Calculated properties

transition-state theory with Eckart tunneling on CCSD(T)//ωB97X-D3(BJ) gives the silyl-transfer reaction SiH₂I₂ + SiHCl₃ → SiH₂ISiCl₃ + HI in the gas phase (remark: not checked against measurements; its basis overbinds saddles with such heavy atoms, so the barrier is probably too low) a log₁₀ of the rate coefficient in cm³ molecule⁻¹ s⁻¹ at 100 °C in the high-pressure limit of -48.3, a log₁₀ of the rate coefficient in cm³ molecule⁻¹ s⁻¹ at 200 °C in the high-pressure limit of -41.2, a log₁₀ of the rate coefficient in cm³ molecule⁻¹ s⁻¹ at 300 °C in the high-pressure limit of -36.6 and a log₁₀ of the rate coefficient in cm³ molecule⁻¹ s⁻¹ at 400 °C in the high-pressure limit of -33.3.
r²SCAN gives an In atom (bonded to 6 O; 3.74 Å from the defect) at interstitial H (charge -1; as H on metal; nearest metals Zn at 1.7 Å, Zn at 1.7 Å, In at 3.2 Å, In at 3.2 Å and Zn at 3.5 Å) in amorphous multicomponent oxide with In, Ga and Zn cations in a mole ratio of 2:1:2 (remark: not checked against measurements; a learned potential made the glass; usually not the lowest form at this charge; without the cell's charged background, about 0.2 eV higher per unit of positive charge; with the core hole its sign may differ) an In 1s binding energy shift without final-state effects, relative to the In average in the defect-free film of 0.01 eV and a change in the atom's initial-state In 1s binding energy on introducing the defect of -0.06 eV.
HSE06-D3(BJ)//r2SCAN+rVV10 gives the reaction B(C2H5)3(g) + H* → B(C2H5)2* + C2H6(g) (exchange with a surface group; the molecule's C atom bonds to the surface group's H atom, and the rest of the molecule stays on the surface) at a surface Al atom on hydrogen-covered AlN(0001) (0.75 ML H (per top-layer atom), cell area 1.00 nm²) (remark: not checked against measurements) a reaction barrier with respect to the adsorbed initial state of 1.31 eV, a TS energy relative to isolated reactants of 0.12 eV, a reverse barrier height measured from the adsorbed product state of 0.99 eV and an overall barrier height including desorption, max(Ej − Ei) over all states i and later states j of 1.31 eV.
r²SCAN predicts that HfO₂ (Pca2₁) doped with Ti at 6.25% of the cation sublattice ((111) film, εxx = εyy = -2%, single SQS cell (Hf₃₀Ti₂O₆₄)) (remark: not checked against measurements) has a computed bandgap (counting any defect levels) of 3.43 eV.
GGA-PBEsol gives Zn randomly substituted for Co in CoSi₂ (cobalt disilicide) [Fm3̄m] (concentration 9% on the cobalt sublattice, 2.9 per 100 sites overall) a smallest nearest-neighbour separation between zinc atoms of 3.79 Å, a shortest Zn–Co distance of 3.73 Å, a shortest Zn–Si distance of 2.40 Å, a smallest nearest-neighbour separation between cobalt atoms of 3.75 Å, a shortest Co–Si distance of 2.23 Å and a smallest nearest-neighbour separation between silicon atoms of 2.54 Å.
PBEsol on r2SCAN geometries predicts that Au dissolved in MoC (molybdenum monocarbide) [P6̄m2] (Δμi ≤ 0 and vacancy E_f ≥ 0 as the only bounds on the rich limits, no limits from other compounds) (remark: the same calculation in r2SCAN missed its lab check; this route is in doubt) has an equilibrium activation energy for diffusion by the C vacancy mechanism, relative to its most stable site (Mo-rich limit) of 7.11 eV and an equilibrium activation energy Q for diffusion via C vacancies in the C-rich limit, measured from its lowest-energy site of 8.46 eV.
r2SCAN+rVV10//rev-vdW-DF2 predicts that SiH₃ adsorbed on Si-terminated tetragonal WSi₂(112) precovered with 4.8 CH₃ per nm² (A = 1.24 nm²) (remark: the same calculation in rev-vdW-DF2 missed its lab check on clean surfaces; an adsorbed state may be short-lived) has an adsorption energy relative to that on the clean surface (positive = destabilized) of 0.73 eV.
r2SCAN on HSE06 geometries predicts that Al on Hf's site next to La on Zr's site in HfZrO4 [Pc] (polar orthorhombic phase, Hf and Zr in alternate (001) planes, charge -1, spin 1/2, about C1 symmetry, nucleus: O with 2 Zr at 2.04 to 2.17 Å and 1 Hf at 2.13 Å, 4.57 Å from the atom with the most spin) (remark: this charge is never the stable one) has a ¹⁷O CQ of 1.08 MHz and a spin density integrated over the atom's Voronoi cell of 0.042 electrons.